[DFT-r2SCAN] LiC5 (C2/m): formation energy from the elements = 0.0 eV per atom